Simulation summary

According to PBE, a neutral missing Al atom (next to 1 As and 3 P) in ordered AlP0.8As0.2 (Cm) (supercell of 30 atoms) (remark: doubtful: the moment doesn't fit the electron count, so bands are partly filled on this k-mesh) has a total spin magnetic moment of the cell of 2.625 Bohr magnetons and a maximum atom-resolved spin moment of 0.225 Bohr magnetons.